Calculated properties

## zircon-type HfSiO4, cobalt substitutional on hafnium, charge +1, spin 3, about C1 symmetry, nucleus: Co with 5 O at 1.93 to 2.13 Å, part of the defect and with the most spin
HSE results
remark: not checked against measurements; a lower, rearranged state exists; the ground state is unsure
⁵⁹Co nuclear quadrupole coupling constant: 201 MHz
EFG asymmetry parameter η: 0.55